Calculated properties

rhombohedral Bi1 Br6 Cs1 Li2 (R-3), substitutional Ni impurity at the Li site, 1 of 6 replaced by PBEsol -> net spin moment of the cell 1 μB, largest spin moment on one atom 0.941 μB
Fe2Co2SiGe (Pmn21) by PET-OMat-S (machine-learned potential) -> volume 11.4 Å³ per atom
LaIn6 (P4/nbm) by r2SCAN -> volume 27.4 Å³ per atom
GaAlSb2 (I-42d) by PBEsol -> hole mass (harmonic mean over directions) 0.105 m_e, shear modulus (Hill average) 30.15 GPa, Young's modulus (Hill average) 75.99 GPa, elastic constant C11 81.02 GPa, elastic constant C12 38.84 GPa
D022 VAl3, substitutional Re impurity at the vanadium site, 1 of 9 replaced by rev-vdW-DF2 (remark: doubtful: it includes the strain energy of another functional's geometry) -> substitution energy 0.53 eV
Ga5NAs4 (Imm2), (100) surface, 7.7 Å film by PET-OMAD-S (machine-learned potential) -> surface energy 0.55 J/m²
monoclinic Al3 Ga1 Sb4 (Cc), substitutional Zn impurity at the Al site (site 1 of 3), 1 of 12 replaced by PET-OMat-S (machine-learned potential) -> substitution energy 0.32 eV
kesterite Cu2ZnGeS4 (I-4), substitutional Au impurity at the Ge site, 1 of 5 replaced by r2SCAN -> lattice constant a 5.317 Å, lattice constant c 10.56 Å, mean distance from the doped site to its 4 nearest neighbours 2.421 Å, change in volume per atom 0.759 %